First-principles data

compound & space group & system & theory & result \\
\hline
Ag2Cu & P-3m1 & Au substituting for Ag (site 2 of 3), 1 in 24 & PBEsol & N(E) within ~0.4 eV of E$_{F}$ 0.279 states/eV per atom \\
Cr$_{3}$Sn$_{2}$Se$_{8}$ & #12 & point defect $\mathrm{V_{Cr}}^{0}$ (site 1 of 2), 26 atoms per supercell & r2SCAN & N(E) within ~0.4 eV of E$_{F}$ 0.382 states/eV per atom; spin polarization around the Fermi energy 37.22 %; cell spin magnetic moment 14 μB; maximum spin magnetic moment on a single atom 3.138 μB \\